Computed values

hydroxylated monoclinic HfO₂(001), with 7.6 bridging OH per nm², after replacing 7.6 OH per nm² by Br, reaction OH(surface) + 1/2 Br2(g) → Br(surface) + 1/2 O2(g) + 1/2 H2(g), 1.05 nm² surface cell / HSE06//r²SCAN+rVV10 (remark: not checked against measurements) / mean energy of reaction for building up this coverage from zero: 2.34 eV
amorphous Sc2O3, reaction Sc-O + H2O → Sc-OH + H-O of one molecule with one Sc-O bond, at one 2.04 Å bond picked as typical, with the attacked Sc bonded to 5 O, and the leaving O to 4 Sc at angles of 88°, 89° and 134° to the bond / r²SCAN on r²SCAN+rVV10 geometries (remark: the same calculation in r2SCAN+rVV10 missed its lab check on reaction energies; a learned potential made the glass; other bonds change too; the search is unsure in glasses with a metal; the molecule falls apart with no barrier; the attacked bond doesn't fully break) / energy change on reaction, starting from the free gas and the gas-free glass (negative when favoured): 0.86 eV
ScGe in Cmcm / PBEsol + Boltzmann transport (remark: the same calculation in r2SCAN missed its lab check) / phonon-limited electrical resistivity along a at 295 K: 55.2 μΩ·cm / b-axis phonon-limited resistivity at 295 K: 29.5 μΩ·cm / electrical resistivity due to phonon scattering at 295 K, current along c: 9.92 μΩ·cm / direction-averaged phonon-limited resistivity at 295 K: 19.6 μΩ·cm
CoCl₂ + NH₃ → CoH(NH₂)Cl₂ (gas phase, oxidative addition) / ωB97X-D3(BJ) (remark: a species has a lower, rearranged form; a species is a high-lying doublet, not what would really form) / Co Hirshfeld charge (product): 0.29 e